DFT results

- low-density a-InGaZnO$_4$ (ρ = 4.75 g/cm³), Ga atom (bonded to 4 O; 3.59 Å from the defect) at an O vacancy holding two H (charge 0; as two H on metals; the missing O was bonded to 2 In, 1 Ga and 1 Zn; nearest metals In at 2.0 Å, Ga at 2.3 Å, In at 2.5 Å, Zn at 2.5 Å and Zn at 3.4 Å): LAK on r²SCAN geometries (remark: such values missed their lab check; a learned potential made the glass) ⁷¹Ga quadrupolar coupling constant C_Q 22.8 MHz
- In-Ga-Zn oxide (amorphous, 1:2:1 metal atomic ratio), Ga atom (bonded to 4 O at 1.83 to 1.88 Å) (the lower in coupling of 2 such), quenched sample no. 4, free of defects: LAK on r²SCAN geometries (remark: such values missed their lab check; a learned potential made the glass) ⁷¹Ga quadrupolar coupling constant C_Q 11.4 MHz